{"compound": "Sn4AlPt3La2", "space_group": "P-4m2", "method": "DFT-r2SCAN", "principal EFG component Vzz at the La site [×10²¹ V/m²]": 6.77, "η of the EFG at La": 0.23, "absolute value of the nuclear quadrupole coupling constant of lanthanum [MHz]": 33.7, "frequency of the uppermost La NQR line [MHz]": 7.19, "principal EFG component Vzz at the Al site [×10²¹ V/m²]": -2.17, "η of the EFG at Al": 0.00}
{"compound": "ordered Cs2.5Li0.5Bi", "space_group": "P63/mmc", "method": "r2SCAN+rVV10", "principal EFG component Vzz at the Li site [×10²¹ V/m²]": -0.29, "η of the EFG at Li": 0.00, "absolute value of the nuclear quadrupole coupling constant of lithium [MHz]": 0.277, "frequency of the uppermost Li NQR line [MHz]": 0.138, "principal EFG component Vzz at the Bi site [×10²¹ V/m²]": -0.50, "η of the EFG at Bi": 0.00}